Simulation summary

formula; case; theory; remark; result
amorphous In-Zn-O with In:Zn = 5:1; "In atom (bonded to 5 O; 3.98 Å from the defect) at an O vacancy holding one H (charge -1; as H on metal; the missing O was bonded to 3 In; nearest metals In at 1.7 Å, In at 2.0 Å, In at 2.3 Å, In at 2.9 Å and Zn at 3.4 Å)"; HSE06 on r²SCAN geometries; "such values missed their lab check, which had only other elements; a learned potential made the glass; the structure isn't a minimum in HSE06; it may ionize in a larger cell; metals trap two of the electrons, and in HSE06 such forms are almost never as stable as charge +1"; ¹¹⁵In quadrupole coupling C_Q (eQV_zz/h) -141 MHz
amorphous In-Ga-O with In:Ga = 2:1; "In atom (bonded to 6 O; 3.34 Å from the defect) at an O vacancy holding two H (charge +2; as one H on metal and a hydroxyl; the missing O was bonded to 1 In and 2 Ga; nearest metals Ga at 1.8 Å, Ga at 2.0 Å, In at 2.6 Å, In at 3.3 Å and In at 3.3 Å)"; LAK on r²SCAN geometries; "such values missed their lab check, which had only other elements; a learned potential made the glass; includes a lasting rearrangement of the glass"; ¹¹⁵In quadrupole coupling C_Q (eQV_zz/h) 120 MHz
amorphous phase of In-Ga-Zn-O with 4:2:3 cation stoichiometry; "In atom (with a share of the trapped electrons; neighbours O at 2.16, 2.19, 2.24 and 2.24 Å; nearest metal In at 3.16 Å; 1.96 Å from the defect) at an O vacancy holding one H (charge -1; as H on metal; the missing O was bonded to 3 In and 1 Zn; nearest metals In at 2.0 Å, In at 2.0 Å, Zn at 2.3 Å, In at 2.7 Å and Zn at 3.2 Å)"; LAK on r²SCAN geometries; "such values missed their lab check, which had only other elements; a learned potential made the glass; it may ionize in a larger cell; metals trap two of the electrons, and in HSE06 such forms are almost never as stable as charge +1"; "¹¹⁵In quadrupole coupling C_Q (eQV_zz/h) 284 MHz; EFG tensor asymmetry 0.18"
amorphous In-Ga-O with In:Ga = 1:2; In atom (bonded to 5 O at 2.05 to 2.25 Å), sample 4, generated by quenching, no defect introduced; r2SCAN; "such values missed their lab check, which had only other elements; a learned potential made the glass"; "¹¹⁵In quadrupole coupling C_Q (eQV_zz/h) -156 MHz; EFG tensor asymmetry 0.48"